Computed values

With r²SCAN+rVV10, we obtain for the (0 1 0) face of LiN2NaSn2 in Cm an ionization energy of 3.69 eV.

With r2SCAN meta-GGA, we obtain for the (21-31) face of β-O3Te an ionization energy of 6.34 eV.

With r²SCAN+rVV10, we obtain for the (1 1 1) face of Eu2H6Ru in Fm-3m an ionization energy of 1.62 eV.

Calculations on the (11-20) face of Cd4S5Zn in R3m with r2SCAN meta-GGA yield an ionization energy of 6.23 eV.

With r2SCAN meta-GGA, we obtain for the (1 3 1) face of HfLi2O3 in C2/c an ionization energy of 5.78 eV.

With r2SCAN meta-GGA, we obtain for the (1 3 0) face of BiMg2O6V in Cmcm an ionization energy of 5.80 eV.

With r2SCAN meta-GGA, we obtain for the (0 1 -1) face of AlLi7Nb2O10 in P-1 an ionization energy of 5.92 eV.

Calculations on the (0 1 0) face of AcI3 in Cmcm with r²SCAN+rVV10 yield an ionization energy of 6.38 eV.

With r2SCAN meta-GGA, we obtain for the (121) surface of CaLaSiO3N in Pnma an ionization energy of 4.29 eV.

Calculations on the (0 0 1) face of CuHgPS2Si in P21 with r2SCAN meta-GGA yield an ionization energy of 5.41 eV.

With r2SCAN meta-GGA, we obtain for the (01-12) face of AlCoO3 in R32 (treated as non-magnetic) an ionization energy of 5.77 eV.

Calculations on the (102) surface of Ga3AlP4 in I-42m with r2SCAN meta-GGA yield an ionization energy of 5.67 eV.

With r²SCAN+rVV10, we obtain for the (0001) face of AsCs2Na in P63/mmc an ionization energy of 1.66 eV.

With r2SCAN meta-GGA, we obtain for the (1 0 0) face of Ge19Si12Sn in I-43m an ionization energy of 4.92 eV.

With r²SCAN+rVV10, we obtain for the (11-20) face of C4MgOSi4 in R3m an ionization energy of 4.83 eV.

Calculations on the (1 0 0) face of Al6Ca2O11 in P42/mnm with r2SCAN meta-GGA yield an ionization energy of 4.25 eV.